{"formula": "zinc-blende GaAs", "sg": "F-43m", "case": "arsenic antisite on the gallium site (As_Ga), charge +1, spin 1/2, about Td symmetry, nucleus: As with 4 Ga at 2.45 to 2.46 Å, 3.94 Å from the atom with the most spin, mean of 12 alike", "xc": "PBEsol on HSE06 geometries", "remark": "the isotropic part lacks core polarization; in a test radical the isotropic part was over 25% off the all-electron value", "Fermi contact hyperfine constant of ⁷⁵As [MHz]": 20.4, "⁷⁵As dipolar hyperfine coupling A_dip (A∥ = A_iso + 2A_dip) [MHz]": 2.97}